DFT results

W2MoCo3 in Pmm2, (110) surface, 8.5 Å film by AM05 => mean density of states in a window of roughly ±0.2 eV centred on E_F 1.291 states/eV per atom